Computed values

Crystal; System; Method; Remark; Average initial-state O 1s core-level binding energy shift relative to the same atoms in the defect-free structure [eV]
amorphous InGaZnO4; "11 O atoms (those within 4 Å of the defect) at an O vacancy (charge 0; the missing O was bonded to 2 Ga and 1 Zn; nearest metals Ga at 1.3 Å, Zn at 1.9 Å, Ga at 2.5 Å, Ga at 3.1 Å and Zn at 3.4 Å)"; DFT (r2SCAN); "not checked against measurements; a learned potential made the glass"; 0.04